We ran RPBE//r²SCAN+rVV10 on the reaction O-H* + Ir(EtCp)(cod) → O-Ir(cod)* + EtCpH (first ligand exchange; cod = 1,5-cyclooctadiene) on α-cristobalite SiO2(101) with 4.9 single silanols per nm² (1.63 nm² cell) (remark: not checked against measurements) and found that its ΔE_ads before reaction (negative if bound) is 0.38 eV, its energy of the separated products relative to the separated reactants is 1.53 eV, its energy change from the separated reactants to the separated products, at the energetically preferred site found is 1.08 eV, its ΔE_rxn from the separated reactants to the adsorbed products, prior to desorption is 1.48 eV and its energy required to desorb the gaseous product is 0.05 eV.
We ran RPBE//r²SCAN+rVV10 on the reaction SnH4(g) → SnH3* + H* (dissociative adsorption; SnH3 goes to the Ge atom and H to the Si atom) at neighbouring atoms of two dimers in one row (bare Si and bare Ge) on unpassivated, adsorbate-free Si(001) surface, 2×1 (lateral cell area of 2.36 nm²) (remark: not checked against measurements) and found that its ΔE_ads before reaction (negative if bound) is -0.10 eV and its ΔE_rxn from the separated reactants to the product is -1.30 eV.
We ran rev-vdW-DF2//r²SCAN+rVV10 on the etch step (*Si)3SiH + NH3(g) → (*Si)2SiH(NH2) + *SiH (NH3 breaking the Si-Si back bond) on Si(111) with a full layer of H, one on each top Si atom (A = 1.15 nm² per surface cell) (remark: not checked against measurements) and found that its adsorption energy of the reactant in the initial state, negative when bound is -0.11 eV, its ΔE from the separated reactants to the product is 0.65 eV and its product energy relative to the isolated reactants, at the most favourable site found is 0.55 eV.
When the etch step (*Ge)2(*GeH)GeH + HCl(g) → (*Ge)2GeHCl + *GeH2 (HCl breaking the Ge-Ge dimer bond) on (2×1) Ge(100) with one hydrogen atom chemisorbed on each atom of the surface dimers (1.28 nm² slab model) is calculated with r²SCAN+rVV10 (remark: not checked against measurements), the energy of adsorption before reaction (negative = favourable) is -0.16 eV and the reaction energy ΔE_r (product relative to isolated reactants) is -0.57 eV.
When the reaction N-GaMe2* + NH3 → N-GaMe(NH2)* + CH4 (co-reactant's ligand exchange; following N-H* + GaMe3 → N-GaMe2* + CH4; the grafted Ga is bonded to one N and one NH2 of the surface) on β-phase Si3N4(0001) with surface group densities of 6.0 nm⁻² (NH2) and 6.0 nm⁻² (NH) (lateral cell area of 1.50 nm²) is calculated with rev-vdW-DF2//r²SCAN+rVV10 (remark: not checked against measurements), the ΔE_ads before reaction (negative if bound) is -0.42 eV, the energy of the separated products relative to the separated reactants is -0.58 eV, the energy change from the separated reactants to the separated products, at the energetically preferred site found is -0.85 eV, the ΔE_rxn from the separated reactants to the adsorbed products, prior to desorption is -0.72 eV and the energy required to desorb the gaseous product is 0.14 eV.